{"formula": "monoclinic Al3InN3P", "sg": "Pm, No. 6", "xc": "HSE06", "remark": "doubtful: it includes the strain energy of another functional's geometry", "formation energy [eV/atom]": -0.82}
{"formula": "orthorhombic Al2Cu3Y", "sg": "Cmmm, No. 65", "xc": "PET-MAD-S 1.6 (machine-learned potential)", "formation energy [eV/atom]": -0.45}
{"formula": "ScZrCoZn", "sg": "P4mm", "xc": "r2SCAN", "formation energy [eV/atom]": -0.36}
{"formula": "orthorhombic PdMo4", "sg": "Fmmm, No. 69", "xc": "PET-OMat-S (machine-learned potential)", "formation energy [eV/atom]": 0.03}
{"formula": "rhombohedral Au4SiP", "sg": "R-3m, No. 166", "xc": "r2SCAN", "formation energy [eV/atom]": 0.15}
{"formula": "monoclinic In4Br3Cl", "sg": "Cm, No. 8", "xc": "HSE06", "formation energy [eV/atom]": -0.78}
{"formula": "tetragonal AgIrSc2", "sg": "P4/mmm, No. 123", "xc": "rMS-RPBEl", "formation energy [eV/atom]": -0.63}
{"formula": "monoclinic Al2AuPt3Mg4", "sg": "C2, No. 5", "xc": "PET-OMat-S (machine-learned potential)", "formation energy [eV/atom]": -0.76}